{"compound": "Cr2MoO6V", "space_group": "R3, rhombohedral", "system": "neutral vanadium on the chromium site (site 1 of 2), supercell of 40 atoms", "method": "DFT-PBEsol", "density of electronic states g(E) within roughly 0.4 eV on either side of the Fermi level [states/eV per atom]": 0.456, "spin polarization near the Fermi level [%]": -46.23, "total spin moment ms of the cell [μ_B]": 4.661, "maximum site-projected spin moment [μ_B]": 1.793}
{"compound": "Nb5Te4", "space_group": "I4/m, tetragonal", "system": "substitutional aluminum impurity at the niobium site (AlNb) (7-fold site), 6.67% Al-doped", "method": "hybrid DFT (HSE06)", "remark": "doubtful: the cells may differ in a second way, such as a distortion that only some of them made, so their differences needn't come from the stated change", "density of electronic states g(E) within roughly 0.4 eV on either side of the Fermi level [states/eV per atom]": 0.352}
{"compound": "W2SnS4Se2", "space_group": "Cm", "system": "sheet, 1 layer", "method": "HSE06@PBE", "remark": "doubtful", "electron affinity [eV]": 4.8}
{"compound": "Tm2Au2In", "space_group": "P4/mbm", "method": "DFT-PBEsol", "density of electronic states g(E) within roughly 0.2 eV on either side of the Fermi level [states/eV per atom]": 3.959, "spin polarization near the Fermi level [%]": -86.43, "maximum site-projected spin moment [μ_B]": 1.323}